Computed values

1. Pd6SnSbTe [I4mm, no. 107]: r2SCAN nearest neighbours (Pd–Sb) 2.58 Å, nearest neighbours (Pd–Te) 2.75 Å, nearest neighbours (Pd–Sn) 2.81 Å, nearest neighbours (Pd–Pd) 2.82 Å
2. LuTa3O9 [Pnma, no. 62]: r2SCAN nearest neighbours (Ta–O) 1.92 Å, nearest neighbours (Lu–O) 2.31 Å